Formula, Space group, Case, Functional, Remark, Heat of solution of palladium (references: bulk Pd and bulk Ti) [eV]
orthorhombic TiSi2 (titanium disilicide), Cmcm, Pd-on-Ti substitution (Pd_Ti), optB86b-vdW on r²SCAN geometries, not checked against measurements, 2.55